r²SCAN run on MoGdN3 (space group C2/c, #15), T/K = 300 finished: lattice contribution to the thermal conductivity along a within one grain of size 100 nm = 3.0 W/(m·K), single-grain lattice thermal conductivity κl (b axis, 100 nm grain) = 2.3 W/(m·K), lattice thermal conductivity κL of an individual 100 nm crystallite along the c axis = 4.7 W/(m·K)